Simulation summary

PBEsol run on Bi-IV (Cmce), +1.5% biaxial strain in the (100) plane finished: maximum distance from Bi to its first-shell neighbors = 3.610 angstrom, strain perpendicular to the (100) plane = -1.587 %